r²SCAN+rVV10 on r²SCAN geometries predicts that cleavage along the (111) plane of CuBe in #221 (cleavage between adjacent Cu and Be planes spaced 0.77 Å apart) (remark: not checked against measurements) has a relaxed W_sep (1×1 cell, total for the two surfaces) of 5.03 J m-2, an unrelaxed work of separation (both surfaces combined) of 5.50 J m-2 and a maximum traction under rigid separation (estimated at the r2SCAN peak-traction opening) of 29.8 GPa.